We ran HSE on ordered In<sub>0.25</sub>Al<sub>0.75</sub>P<sub>0.25</sub>As<sub>0.75</sub> (Pmm2, no. 25) (-3% uniaxial strain along [010]) and found that its theoretical lowest direct band-gap energy E<sub>dir</sub> is 1.860 eV.

We ran GGA-PBEsol on Hf<sub>3</sub>GeO<sub>8</sub> (C2/m, no. 12) and found that its theoretical lowest direct band-gap energy E<sub>dir</sub> is 2.376 eV.

We ran HSEsol on RaMgPH (P3m1) (-0.5% biaxial strain in the (0001) plane) and found that its theoretical lowest direct band-gap energy E<sub>dir</sub> is 3.029 eV, its E<sub>strained</sub> − E<sub>unstrained</sub> is 0.660 meV per atom and its mean in-plane stress σ<sub>∥</sub> (positive = tensile) is -0.624 GPa.

We ran HSE on AlIn3P2AsSb (P1) (+2% uniaxial strain along [010], other dimensions held) and found that its theoretical lowest direct band-gap energy E<sub>dir</sub> is 1.058 eV, its E<sub>strained</sub> − E<sub>unstrained</sub> is 3.115 meV per atom and its uniaxial tensile stress (negative in compression) is 1.837 GPa.

When half-Heusler ZrPdGe is calculated with vdW-DF2, the theoretical lowest direct band-gap energy E<sub>dir</sub> is 1.090 eV.

When NaCdP (F-43m, no. 216) (on the lattice of NaCdAs) is calculated with r2SCAN+D3(BJ), the theoretical lowest direct band-gap energy E<sub>dir</sub> is 0.309 eV.

When ordered PbS<sub>0.25</sub>Se<sub>0.5</sub>Te<sub>0.25</sub> (C2/m, no. 12) is calculated with HSE, the theoretical lowest direct band-gap energy E<sub>dir</sub> is 0.912 eV.

When Cu<sub>2</sub>ZnSiSe<sub>2</sub>Te<sub>2</sub> (Fmm2, no. 42) is calculated with evGW@r2SCAN, the theoretical lowest direct band-gap energy E<sub>dir</sub> is 0.869 eV.

When K₂Li₄LaAcAs₄ (No. 12) (biaxially strained by +1% in the (001) plane) is calculated with HISS+SOC, the theoretical lowest direct band-gap energy E<sub>dir</sub> is 1.636 eV.

When Ag<sub>2</sub>SiTe<sub>3</sub> (Cmc2<sub>1</sub>, no. 36) is calculated with HSE, the theoretical lowest direct band-gap energy E<sub>dir</sub> is 1.327 eV.

When Ba<sub>3</sub>Ti<sub>2</sub>S<sub>7</sub> (I4/mmm, no. 139) (on the lattice of Ba3Hf2S7) is calculated with HSE, the theoretical lowest direct band-gap energy E<sub>dir</sub> is 0.951 eV.

When 4H-stannic sulfide (P6<sub>3</sub>mc, no. 186) (+2% biaxial strain in the (0001) plane) is calculated with r2SCAN+D3(BJ), the theoretical lowest direct band-gap energy E<sub>dir</sub> is 1.800 eV. Measurements on unstrained SnS2 (CdI2 type (C6), P-3m1) find a smallest direct gap of 2.88 eV (direct transition, optical absorption).

We ran HISS on Sn<sub>6</sub>SiO<sub>8</sub> (F-43m, no. 216) (at 10 GPa) and found that its theoretical lowest direct band-gap energy E<sub>dir</sub> is 1.897 eV.

When LiNbRhGa (F-43m, no. 216) is calculated with HSE12s, the theoretical lowest direct band-gap energy E<sub>dir</sub> is 1.446 eV.

We ran r²SCAN on KRbMgZn<sub>2</sub>Se<sub>4</sub> (Cm, no. 8) and found that its theoretical lowest direct band-gap energy E<sub>dir</sub> is 2.572 eV.

We ran GLLB-SC on ordered Sc<sub>0.5</sub>Al<sub>0.5</sub>N (P3m1, no. 156) (-1% biaxial strain in the (11-20) plane) and found that its theoretical lowest direct band-gap energy E<sub>dir</sub> is 5.772 eV.